## AuIn [P-1]
r2SCAN results
density of states within about 0.2 eV of the Fermi energy: 0.280 states/eV per atom
average v_F: 11.76 10⁵ m/s

## ordered W0.375Mo0.625 [C2]
AM05 results
density of states within about 0.2 eV of the Fermi energy: 0.560 states/eV per atom

## CaAuSb [P63mc], -1.2% uniaxial deformation along [1-100]
GAM results
remark: doubtful: this method may have relaxed the cell to another structure than the given one
density of states within about 0.2 eV of the Fermi energy: 0.110 states/eV per atom
E_strain: 0.682 meV atom⁻¹
uniaxial stress (+ tensile, − compressive): -0.691 GPa

## Zr4CoAg [P4/mmm]
r2SCAN+rVV10 results
density of states within about 0.2 eV of the Fermi energy: 0.532 states/eV per atom
spin polarization P close to the Fermi level: -12.68 %
highest spin magnetic moment among all atomic sites: 1.493 Bohr magnetons

## CaLaSe2 [P4/mmm]
SCAN+rVV10 results
density of states within about 0.2 eV of the Fermi energy: 0.322 states/eV per atom
average v_F: 7.272 10⁵ m/s

## HfTiSe2Te2 [P3m1], +2% biaxial strain in the (0001) plane, other dimensions held
r2SCAN results
density of states within about 0.2 eV of the Fermi energy: 0.237 states/eV per atom

## CuBr3 [C2/m]
r2SCAN+rVV10 results
density of states within about 0.2 eV of the Fermi energy: 1.312 states/eV per atom

## WGe [P213]
MS-B86bl results
density of states within about 0.2 eV of the Fermi energy: 0.603 states/eV per atom

## Ta2Ti2MoP5 [P-6m2]
HSE06 results
density of states within about 0.2 eV of the Fermi energy: 0.285 states/eV per atom
spin polarization P close to the Fermi level: -35.49 %
highest spin magnetic moment among all atomic sites: 0.558 Bohr magnetons

## TaIrRhZn [I-4m2], +1.5% strain along the [001] axis, no transverse cell relaxation
r2SCAN results
density of states within about 0.2 eV of the Fermi energy: 0.289 states/eV per atom
average v_F: 7.310 10⁵ m/s
E_strain: 3.764 meV atom⁻¹
uniaxial stress (+ tensile, − compressive): 5.141 GPa

## Ba4O3F [Pm-3m]
LDA results
density of states within about 0.2 eV of the Fermi energy: 0.210 states/eV per atom
Voigt–Reuss–Hill shear modulus: 42.48 GPa
Hill-averaged Young's modulus: 110.0 GPa
C11: 180.4 GPa
C12: 43.26 GPa
C44: 30.52 GPa

## HfTaWMo [Pm], with the lattice vectors of TiTaWMo
HSE06 results
density of states within about 0.2 eV of the Fermi energy: 0.735 states/eV per atom
average v_F: 5.187 10⁵ m/s

## TaHfInC [P-6m2]
HSE03 results
density of states within about 0.2 eV of the Fermi energy: 0.278 states/eV per atom

## PtPdAgGa [P4mm], on the lattice of PtPdAgAl
MS-PBEl results
density of states within about 0.2 eV of the Fermi energy: 0.253 states/eV per atom
average v_F: 9.581 10⁵ m/s

## LaSrPdAg [Amm2]
LAK results
density of states within about 0.2 eV of the Fermi energy: 0.785 states/eV per atom
average v_F: 4.228 10⁵ m/s

## WVN [C2/m]
HSE06 results
density of states within about 0.2 eV of the Fermi energy: 0.363 states/eV per atom

## ordered Rb0.5Na0.5GaSi [P4mm], with the lattice vectors of RbNaAl2Si2
PBEsol results
remark: doubtful
density of states within about 0.2 eV of the Fermi energy: 0.141 states/eV per atom

## Hf4N [Pm-3m], -2.25% uniaxial deformation along [001]
HSE06 results
density of states within about 0.2 eV of the Fermi energy: 0.770 states/eV per atom
E_strain: 5.341 meV atom⁻¹
uniaxial stress (+ tensile, − compressive): -4.245 GPa

## TaRhPt2 [P4/mmm]
LDA results
density of states within about 0.2 eV of the Fermi energy: 0.277 states/eV per atom
average v_F: 3.552 10⁵ m/s

## MgScCu [Cmcm], on the lattice of MgScPt
r2SCAN+SOC results
density of states within about 0.2 eV of the Fermi energy: 0.636 states/eV per atom

## ScInBiO2 [I4mm]
r2SCAN results
density of states within about 0.2 eV of the Fermi energy: 0.193 states/eV per atom

## Li2AgSn [Fm-3m]
r2SCAN-L results
density of states within about 0.2 eV of the Fermi energy: 0.300 states/eV per atom
average v_F: 10.16 10⁵ m/s

## AgGeSeS2 [C2/m], (001) biaxial strain, ε = +3%
HSE12s results
density of states within about 0.2 eV of the Fermi energy: 0.533 states/eV per atom

## Mn3Ag3O4 [R-3m]
LDA results
remark: not the ground state
density of states within about 0.2 eV of the Fermi energy: 0.445 states/eV per atom
spin polarization P close to the Fermi level: -61.78 %
highest spin magnetic moment among all atomic sites: 4.006 Bohr magnetons

## MoNi2Al [P4/mmm], strained +1.5% in shear between [110] and [001]
SCAN+rVV10 results
density of states within about 0.2 eV of the Fermi energy: 0.760 states/eV per atom
average v_F: 3.834 10⁵ m/s
E_strain: 1.343 meV atom⁻¹
shearing stress: 2.383 GPa

## TiN [P-6m2], with the lattice vectors of MoN
AM05+SOC results
density of states within about 0.2 eV of the Fermi energy: 0.718 states/eV per atom
highest spin magnetic moment among all atomic sites: 0.409 Bohr magnetons
largest single-atom μ_orb (magnitude): 0.007 Bohr magnetons

## MgNi2AuN [P4/mmm]
AM05 results
density of states within about 0.2 eV of the Fermi energy: 0.716 states/eV per atom

## Y3Au2In [P4/mmm], +1% biaxial strain in the (100) plane
r2SCAN results
density of states within about 0.2 eV of the Fermi energy: 0.571 states/eV per atom
E_strain: 1.576 meV atom⁻¹
average in-plane stress (tensile positive): 1.036 GPa

## ZrNi6Al [P4/mmm], (110) biaxial strain, ε = +1.5%
r2SCAN-L results
density of states within about 0.2 eV of the Fermi energy: 0.760 states/eV per atom

## TaZnGaMg [I-4m2]
HSE06 results
density of states within about 0.2 eV of the Fermi energy: 0.689 states/eV per atom
average v_F: 3.953 10⁵ m/s
Voigt–Reuss–Hill shear modulus: 51.34 GPa
Hill-averaged Young's modulus: 133.0 GPa
C11: 160.6 GPa
C12: 65.61 GPa

## Zr4AgSnC2 [P-6m2]
PBEsol results
remark: doubtful: the average over energy may be far from the value at the Fermi level itself, and can even change the other way
density of states within about 0.2 eV of the Fermi energy: 0.595 states/eV per atom

## BaSrCuSb2 [Cmc21]
r2SCAN results
density of states within about 0.2 eV of the Fermi energy: 0.593 states/eV per atom